monoclinic hafnia, defect pair of F substituting for O and Nb substituting for Hf, charge -1, spin 1/2, on the O site with 3 Hf at a mean 2.08 Å, about C1 symmetry, nucleus: Hf with 7 O at 2.08 to 2.25 Å, 3.21 Å from the atom with the most spin by r²SCAN on HSE06 geometries (remark: hardly checked against measurements for such a metal; this charge is never the stable one; the isotropic part lacks core polarization) -> isotropic component of the ¹⁷⁷Hf hyperfine tensor 7.65 MHz, axial part (A∥ − A_iso)/2 of the ¹⁷⁷Hf hyperfine tensor -1.76 MHz
HZO (HfZrO₄) (Pc, No. 7), S substituting for O, polar orthorhombic phase, Hf and Zr in alternate (001) planes, charge +3, spin 1/2, on the O site with 2 Hf and 1 Zr at a mean 2.11 Å, about C1 symmetry, nucleus: Hf with 6 O at 1.97 to 2.31 Å and 1 S at 2.51 Å, 2.51 Å from the atom with the most spin by PBEsol on HSE06 geometries (remark: this charge is never the stable one; the isotropic part lacks core polarization) -> isotropic component of the ¹⁷⁷Hf hyperfine tensor 85.7 MHz, axial part (A∥ − A_iso)/2 of the ¹⁷⁷Hf hyperfine tensor 13.6 MHz